With r2SCAN, we obtain for a (010)-oriented surface of ordered Zr0.5Ti0.5Si [Pmc2_1, No. 26] (10.3 Å film) a density of states within about 0.2 eV of the Fermi level of 0.660 states/eV per atom.

Calculations on a (110)-oriented surface of Heusler LiAg2Sn (9.3 Å film) with PBE yield a density of states within about 0.2 eV of the Fermi level of 0.285 states/eV per atom.